[r²SCAN] Mg12In3Bi in P4/mmm: nearest neighbours (Mg–In) = 3.13 Å, nearest neighbours (Mg–Mg) = 3.13 Å, nearest neighbours (Mg–Bi) = 3.16 Å
[r²SCAN] VRh6Ir2 in C2/m: nearest neighbours (Rh–Ir) = 2.62 Å, nearest neighbours (Rh–Rh) = 2.63 Å, nearest neighbours (V–Ir) = 2.63 Å
[r²SCAN] BaYAu2 in P4/mmm: nearest neighbours (Au–Au) = 3.04 Å, nearest neighbours (Y–Au) = 3.05 Å, nearest neighbours (Ba–Au) = 3.53 Å
[r²SCAN] HfMoCr in Imma: nearest neighbours (Cr–Cr) = 2.58 Å, nearest neighbours (Mo–Mo) = 2.59 Å, nearest neighbours (Hf–Mo) = 3.04 Å
[r²SCAN] MgCr4Se8 in F-43m: nearest neighbours (Cr–Se) = 2.50 Å, nearest neighbours (Mg–Se) = 2.50 Å
[r²SCAN] Zr3AuN in Pm-3m: nearest neighbours (Zr–N) = 2.22 Å, nearest neighbours (Zr–Au) = 3.14 Å
[r²SCAN] Na2S2O6 in P-31m: nearest neighbours (S–O) = 1.46 Å, nearest neighbours (Na–O) = 2.39 Å
[r²SCAN+U] Rb4CuCo2O7 in P-1: nearest neighbours (Co–O) = 1.74 Å, nearest neighbours (Cu–O) = 1.97 Å, nearest neighbours (Rb–O) = 2.80 Å
[r²SCAN] CaNi2Sn2 in I4/mmm: nearest neighbours (Ni–Sn) = 2.49 Å, nearest neighbours (Ca–Sn) = 3.41 Å
[r²SCAN] Tm2Te4SO14 in P-1: nearest neighbours (S–O) = 1.47 Å, nearest neighbours (Te–O) = 1.84 Å, nearest neighbours (Tm–O) = 2.12 Å
[r²SCAN] Hf2Cu3Ga in Fmmm: nearest neighbours (Cu–Cu) = 2.42 Å, nearest neighbours (Cu–Ga) = 2.43 Å, nearest neighbours (Hf–Cu) = 2.84 Å, nearest neighbours (Hf–Ga) = 2.87 Å
[r²SCAN+rVV10] Rb6Au2OCl2 in C2/m: nearest neighbours (Rb–O) = 2.72 Å, nearest neighbours (Rb–Cl) = 3.21 Å, nearest neighbours (Rb–Au) = 3.42 Å